First-principles data

| Formula | Symmetry | Case | Functional | Cell volume per atom [Å^3/atom] |
|---|---|---|---|---|
| Mo2S3Te | P3m1 | +0.75% uniaxial strain along [0001] | PBE+D3(BJ) | 18.9 |
| tetragonal LaYGa$_{2}$O$_{6}$ | P4/mmm | at 12 GPa | revPBE | 11.1 |